[Cd(C3H4N2)(H2O)5]2+ (solvent: water), octahedral, singlet, ligand bound by 1 ring N, protonated at ring N; ligand, in any protonation state: imidazole; B3LYP-D4/C-PCM with no outer waters; bond length d(Cd–N) to the ligand's ring donor atom 2.234 Å; shortest cadmium–water bond length 2.350 Å; maximum Cd–O distance to coordinated water 2.382 Å
amorphous InGaZnO4 (cooled at 270 K/ps), Zn atom (bonded to 4 O; 2.46 Å from the defect) at interstitial H (charge -1; as H on metal; nearest metals Ga at 1.6 Å, Zn at 2.3 Å, Zn at 2.5 Å, In at 3.1 Å and Ga at 3.1 Å); r²SCAN (remark: not checked against measurements; a learned potential made the glass; usually not the lowest form at this charge; without the cell's charged background, about 0.2 eV higher per unit of positive charge; with the core hole its sign may differ); initial-state Zn 1s core-level shift (CLS) from the mean Zn binding energy in the defect-free film 0.09 eV; initial-state contribution to the Zn 1s binding energy shift, referenced to the same atom with no defect present 0.08 eV